According to DFT-r2SCAN, orthorhombic Na2SrCdSb2 [Pmc21] has a lattice constant a of 4.793 Å, a lattice constant b of 9.137 Å and a lattice constant c of 8.106 Å.

According to rev-vdW-DF2, a 2D sheet of rhombohedral GaAlO3 [R3m] (3-layer slab) has a cleavage energy of 1.0 J/m2.

According to DFT-PBEsol, the (010) surface of orthorhombic TiW [Cmmm] (film 6.8 angstroms in thickness) (remark: doubtful: it includes the strain energy of another functional's geometry) has a surface energy of 2.9 J/m2.

According to DFT (LDA), the (11-20) surface of rhombohedral ordered PbSe0.5Te0.5 [R-3m] (film 4.4 angstroms in thickness) has a surface energy of 0.3 J/m2.

According to DFT-PBEsol, the (100) surface of In3Ga2As5 [Imm2] (8.4 Å film) has an ionization energy of 5.0 eV.

According to DFT (LDA), a sheet of TaMoSe2S2 [Cm] (2 layers) (remark: doubtful) has a work function of 5.7 eV.

According to DFT-PBE, triclinic HfGeSi2N4O2 [P1] has an energy of formation of -1.3 eV/atom.

According to GLLB-SC, monoclinic BiSb3Se6 [Cm] has a mean electron mass of 0.15 m_e.

According to DFT-PBEsol, the (10-10) surface of trigonal WTiN2 [P-3m1] (film 7.3 angstroms in thickness) has a surface energy of 2.4 J/m2.

At the HSE06@PBE level, MgZnSn2O6 [R3] shows a theoretical band gap of 3.5 eV.

At the GFN1-xTB (tight binding) level, Se_S (q = 0) in trigonal ordered PtS0.4Se1.6 [P-3m1] (45-site supercell) shows a density of states within about 0.4 eV of the Fermi level of 0.335 states/eV per atom.

According to PBEsol+D3(BJ), the (110) surface of α-Sn [Fd-3m] (film thickness: 7.0 Å, termination: H) has an electron affinity of 3.8 eV.

At the DFT-PBEsol level, v_Al (q = 0) (8-fold site) in tetragonal IrCu4Al5 [P4/m] (30-atom simulation cell, with respect to the elemental phases) shows a defect formation energy of 0.8 eV.

At the DFT-PBEsol level, rhombohedral ordered CdS0.4Se0.2Te0.4 [R3m] shows a lowest optical phonon at the zone centre (negative if imaginary) of 21.04 cm⁻¹.

According to DFT-PBE, Al2TaNbO8 [Cm] (remark: doubtful: it includes the strain energy of another functional's geometry) has an energy of mixing from AlTaO4 and AlNbO4 in the Cmc21 structure of 1.380 meV/atom.

According to PBE+D3(BJ), monoclinic AlCl3 [C2/m] has a hole mass (harmonic mean over directions) of 1.538 m_e.

According to PET-MAD-S 1.6 (machine-learned potential), the (11-20) surface of hexagonal HfMoN2 [P-6m2] (film 3.6 angstroms in thickness) has a surface energy of 1.6 J/m2.

At the GLLB-SC level, monoclinic W2MoS3Se3 [Cm] (remark: doubtful) shows a mean electron mass of 0.57 m_e.

According to PET-MAD-S 1.6 (machine-learned potential), the (110) surface of orthorhombic SnSSe [Imma] (film 10.6 angstroms in thickness) has a surface energy of 0.4 J/m2.

According to DFT-PBEsol, the (11-20) surface of HfSn [R-3m] (6.4 Å film) has a mean distance to the nearest neighbour of 2.934 Å, a distance between the film's outermost nuclei of 4.757 Å and a shortest distance between two atoms of 2.888 Å.

According to DFT (LDA), a 2D sheet of rhombohedral BiSbSe2Te [R3m] (2-layer slab) has an ionization energy of 5.4 eV.

At the WC level, the (110) surface of rock-salt CrN [Fm-3m] (film 4.3 angstroms in thickness) (remark: not the ground state; doubtful: it includes the strain energy of another functional's geometry) shows a surface energy of 2.3 J/m2.

Experimentally, FePt3 (Pm-3m) has an ordered moment of 3.3 μB (for Fe). At the DFT-PBEsol level, L12 FePt3 [Pm-3m] shows a density of states within about 0.4 eV of the Fermi level of 1.085 states/eV per atom, a spin polarisation near the Fermi level of -40.03 % and a largest spin moment on one atom of 3.263 μB.

According to DFT-PBEsol, monoclinic ScCu2InO4 [C2/m] (remark: doubtful) has a hole mass (harmonic mean over directions) of 3.259 m_e.

At the DFT-PBEsol level, orthorhombic TaWN2 [Imm2] shows a density of states within about 0.2 eV of the Fermi level of 0.351 states/eV per atom and a mean Fermi velocity of 5.418 10⁵ m/s.

At the PET-OMAD-S+D3(BJ) (machine-learned potential) level, a sheet of CdMgCl4 [C2/m] (2 layers) shows a cleavage energy of 0.3 J/m2.

According to PBE+D3(BJ), HfTiSe4 [C2/m] has a lattice constant a of 24.68 Å, a lattice constant b of 3.602 Å, a lattice constant c of 6.235 Å, a density of 6.714 g/cm³, a mean distance to the nearest neighbour of 2.582 Å and a β of the conventional cell of 104.6 °.

According to DFT (LDA), Bi_Ge (site 3 of 3) in rhombohedral SnSi6Ge7 [R3] (1-in-21 replacement) (remark: doubtful: it includes the strain energy of another functional's geometry) has a substitution energy of 1.6 eV.

According to r2SCAN+D4, a 2D sheet of rhombohedral Bi3Se4 [R-3m] (1-layer-thick film) has a density of states within about 0.2 eV of the Fermi level of 0.337 states/eV per atom.

According to r2SCAN+D3(BJ), v_Se (q = 0) (site 4 of 4) in orthorhombic NbW3Se8 [Pmm2] (24-site supercell) has a mean outward shift of the defect site's first shell of neighbours of -0.120 Å and a largest shift of a host atom of 0.155 Å.

At the DFT (LDA) level, the (111) surface of cubic SnF2 [Fm-3m] (film 16.7 angstroms in thickness) shows a surface energy of 0.2 J/m2.

According to PET-OMat-S (machine-learned potential), a neutral Ge vacancy in wurtzite SiGe [P63mc] (48-atom cell, Ge-rich) has a defect formation energy of 3.4 eV.